Computed values

Compound & Space group & Functional & Incompressibility [GPa] \\
\hline
Sc$_{15}$RuGe$_{32}$ & Cm & r2SCAN & 87 \\
Gd$_{2}$LuNi$_{9}$ & R3m & r2SCAN & 148 \\
Ba4Bi3 & I-43d & r²SCAN+rVV10 & 28 \\
CsNaSe & P4/nmm & r2SCAN & 20 \\
KLiSe & P4/nmm & r2SCAN & 26 \\
Pd5Hg3 & Cmmm & r2SCAN & 139 \\
Ca$_{2}$AlSnSi$_{2}$O$_{9}$F & P1 & r2SCAN & 126 \\
ScNi2Ga & Fm-3m & r2SCAN & 147 \\